First-principles data

wurtzite AlN (space group P63mc), Hf on Al's site next to O on N's site, charge -1, spin 1/2, about Cs symmetry, nucleus: N with 4 Al at 1.87 to 1.94 Å, 4.12 Å from the atom with the most spin, mean of 2 alike
functional: HSE
nitrogen-14 hyperfine interaction tensor eigenvalue closest to zero: 5.17 MHz
nitrogen-14 hyperfine interaction tensor eigenvalue with the middle absolute value: 5.38 MHz
principal ¹⁴N hyperfine coupling constant of largest magnitude: 7.67 MHz
core polarisation term of the ¹⁴N isotropic HFCC: -0.51 MHz